Calculated properties

Crystal & Space group & Theory & Result \\
\hline
InAl3P4 & P-43m & r2SCAN & r2SCAN-calculated gap in the absence of spin-orbit effects 2.05 eV \\
CaAu7Zn5 & Imm2 & r2SCAN & orbital-resolved DOS at E$_{F}$ for Ca 3d (eV⁻¹ per Ca atom) 0.29; orbital-resolved DOS at E$_{F}$ for Au 5d (eV⁻¹ per Au atom) 0.059; orbital-resolved DOS at E$_{F}$ for Zn 3d (eV⁻¹ per Zn atom) 0.007 \\